crystal  space group  system  method  average volume per atom [Å³ per atom]
monoclinic ZrNbMo<sub>2</sub>SiGe  #6  1/1 superlattice  r2SCAN+D3(BJ)-ATM  16
orthorhombic IrRhSi<sub>2</sub>  #31  2/2 superlattice  r²SCAN  14